At the HSE06+D3 level, CdI2-type SiS$_2$ shows a computed energy band gap of 2.3 eV. At the HSE06 hybrid DFT level, orthorhombic GaInP$_2$ [Cmmm, orthorhombic] (3:3 superlattice) shows a m$_h$* (harmonic average over directions) of 0.299 m_e. According to OFR2, hexagonal Al$_3$CuTi$_2$ [P-6m2, hexagonal] has a near-Fermi-level density of states (DOS, window half-width ≈ 0.4 eV) of 0.465 states/eV per atom. According to PET-OMat-S (machine-learned potential), Ir2Rh4Al3Ga3 [Pmmm] (1 + 1 superlattice) has a cell volume per atom of 14 Å3/atom. At the GGA-PBEsol level, orthorhombic PtNiNb [Pmmm, orthorhombic] (1:1 superlattice) shows an E$_{form}$ of -0.5 eV per atom. According to PBEsol+SOC, trigonal Ni$_2$Fe [P-3m1, trigonal] has a computed energy band gap of 0.0 eV. At the GGA-PBEsol level, tetragonal GaIr$_2$Mo [P4/mmm, tetragonal] shows a computed energy band gap of 0.0 eV. At the vdW-DF-C09 level, hexagonal ScHBr$_2$ [P6$_3$/mmc, hexagonal] (remark: doubtful: it includes the strain energy of another functional's geometry) shows an E$_{form}$ of -1.9 eV per atom.